r2SCAN meta-GGA run on In-Ga-Zn oxide (amorphous, 2:1:3 metal atomic ratio), Ga atom (with a share of the trapped electrons; neighbours O at 1.83, 1.94 and 1.98 Å; nearest metal In at 2.72 Å; 3.02 Å from the defect) at an O vacancy (charge 0; the missing O was bonded to 2 In, 1 Ga and 1 Zn; nearest metals In at 2.3 Å, In at 2.4 Å, Zn at 2.5 Å, Ga at 3.0 Å and Zn at 3.2 Å) (remark: a learned potential made the glass) finished: s-electron gain inside the atomic sphere vs. the same atom with no defect = 0.11
r2SCAN meta-GGA run on a-In-Zn-O (cation ratio In:Zn = 1:2), Zn atom (with a share of the trapped electrons; neighbours O at 2.01, 2.03 and 2.06 Å; nearest metal Zn at 2.40 Å; 1.91 Å from the defect) at an O vacancy holding one H (charge -1; as H on metal; the missing O was bonded to 1 In and 3 Zn; nearest metals Zn at 1.9 Å, Zn at 2.1 Å, In at 2.3 Å, Zn at 2.4 Å and Zn at 2.8 Å) (remark: a learned potential made the glass; it may ionize in a larger cell; metals trap two of the electrons, and in HSE06 such forms are almost never as stable as charge +1) finished: s-electron gain inside the atomic sphere vs. the same atom with no defect = 0.08
r2SCAN meta-GGA run on a-In-Ga-O (cation ratio In:Ga = 1:1), Ga atom (with a share of the trapped electrons; neighbours O at 1.91, 1.93 and 1.98 Å; nearest metal Ga at 2.45 Å; 2.26 Å from the defect) at an O vacancy holding one H (charge -1; as H on metal; the missing O was bonded to 2 In and 2 Ga; nearest metals Ga at 2.3 Å, In at 2.3 Å, Ga at 2.5 Å, In at 2.7 Å and Ga at 2.8 Å) (remark: a learned potential made the glass; it may ionize in a larger cell; metals trap two of the electrons, and in HSE06 such forms are almost never as stable as charge +1) finished: s-electron gain inside the atomic sphere vs. the same atom with no defect = 0.14